Calculated properties

* SnO2 (P42/mnm) heavily doped with Mo to 1.1×10²¹ cm⁻³ (4.17% substitution of Sn), periodic array of neutral dopants, at the undoped r2SCAN lattice, no spin-orbit coupling: TASK on r2SCAN geometries (remark: not checked against measurements) v_doped/v_undoped (conduction band velocity, supercell folding corrected, at the filling level for one electron per dopant) 0.94, retained spectral weight (unfolded conduction band, at the level for 1 electron/dopant) 95 %, Mo-derived fraction of the conduction band (CB) at the nominal Fermi level for one electron per impurity 0.7 %, projected weight of the undoped conduction band on the atom to be replaced, at the level one electron per dopant would reach 2.3 %
* gas-phase dissociative ionization e⁻ + Co(OMe)2 → Co(OMe)⁺ + OCH3 + 2 e⁻: CCSD(T)//ωB97X-D3(BJ) (remark: not checked against measurements) Eth (thermochemical, 0 K) 11.74 eV
* substrate-free ZrO2 film with a thickness of 5 cation layers, cut parallel to the (111) plane of the polar Pca21 crystal, polar axis c, with 2 × (O replaced by 2 F) on each face per 46 Å² cell: one-shot HSE06 on r2SCAN+rVV10 orbitals and geometries (remark: not checked against measurements; it may have no barrier to the lower form; only metastable) Δ(E_vac − E_VBM) relative to the bare film (bulk VBM, mean of the two faces) 1.45 eV
* hydroxylated wurtzite ZnO(0001), with 5.6 bridging OH per nm², surface Zn atom (bonded to 3 O, and to C of the adsorbate; 1.1 Å below the adsorbate-free surface's top heavy atom) beside reacted GaMe3 (split into C2H6Ga (on O) and CH3 (on Zn)), coverage 0.92 per nm²: r2SCAN ΔSCF on r2SCAN+rVV10 geometries (remark: its lab check passed, but had no case like this; the slab has an unscreened polarization field; other products may be lower) relaxation contribution to the Zn 2p3/2 chemical shift with respect to the substrate peak -0.22 eV
* the reaction Rh(C2H4)2(Cp)* + O* → Rh(C2H4)2* + cyclo[CH(O)CHCHCHCH]* on Rh(211): harmonic transition-state theory on RPBE//rev-vdW-DF2 (remark: a pose with a barely broken bond is lower; the barrier may be far too high, as the path may not begin at the reactant's lowest pose; only an estimate, as no saddle converged) log10 of the reverse rate constant in s⁻¹ at 300 °C, per site at unit coverages -0.9
* the aqueous cleavage of the Si-O bond of Si(OH)3-OGe(OH)3 (a cluster model of SiGe's oxide) by water (helped by H3PO4), 3 further explicit waters, etchant at 1 mol/L, an alternative to the lowest path found, associative path: ωB97M-V/C-PCM//B3LYP-D4 (remark: this method missed its lab check) Gibbs free energy of activation ΔG‡ at 25 °C for the greatest climb from the reactants or any previously reached minimum 98.5 kJ/mol
* amorphous Si3N4 with 4.3 NH2 and 4.3 NH per nm², bis(ethylcyclopentadienyl)ruthenium adsorbed on a full inhibitor layer of trichloro(propyl)silane (bound by Si(nPr)Cl3 + H* → SiC3H7Cl2* + HCl; 2.6 per nm²), 1.16 nm² cell: optB88-vdW//r2SCAN+rVV10 (remark: not checked against measurements; one patch of a glass that a learned potential made; the slab has a lower form) non-dissociative adsorption energy (negative if bound) -1.18 eV
* H-passivated InN(0001), except at the reaction site, reaction NH2* + H* → NH* + H2(g) (elimination from an adsorbed fragment; the group's H leaves with the other site's H) at two neighbouring top atoms (In-NH2 and In-H), H on three top atoms in four, 1.30 nm² cell: r2SCAN+rVV10 (remark: not checked against measurements; the surface rearranged as it relaxed) E_act 1.78 eV, reverse barrier from the adsorbed products 0.64 eV
* bare amorphous InGaZnO4, N atom (bonded to 3 C and In) of intact adsorbed (3-dimethylaminopropyl)dimethylindium, coverage 0.86 per nm²: PBEsol ΔSCF on r2SCAN+rVV10 geometries (remark: not checked against measurements; one small patch, and a learned potential made the glass; partly dissociated, with a bond stretched by over 18%; at best metastable, as a reacted form is lower) core-level N 1s binding-energy shift (relative to N bonded to 3 C and In in gaseous InMe2(dmp)) 1.08 eV
* the aqueous reaction H2O2 + GeH2(OH)(SiH3) → H2O + GeH(OH)2(SiH3), undissociated molecules at 1 mol/L in pure water, no explicit solvent: r2SCAN-D4/SMD//B3LYP-D4 (remark: checked against only a few measurements) ΔG of reaction (25 °C) -372.1 kJ/mol
* freestanding (01-12)-oriented α-Al2O3 (corundum structure, R-3c) film 8 cation layers thick, indexed on a 4.8 × 4.8 × 13.0 Å cell, with 1 HCl taken up on each face per 24 Å² cell: one-shot HSE06 on r2SCAN+rVV10 orbitals and geometries (remark: this method missed its lab check; sensitive to the arrangement of H; the k-mesh can miss a band edge) ionisation energy I from bulk Ev (mean of top and bottom faces) 9.92 eV
* K–Rb pair (neutral atoms, isolated), lowest electronic state found, head-on collision, by centre-of-mass energy: scalar-relativistic Hartree-Fock (remark: not checked against measurements) classical turning point at 1 eV 2.893 Å, classical turning point at 3 eV 2.335 Å, classical turning point at 10 eV 1.879 Å, classical turning point at 30 eV 1.507 Å, classical turning point at 100 eV 1.114 Å, classical turning point at 300 eV 0.818 Å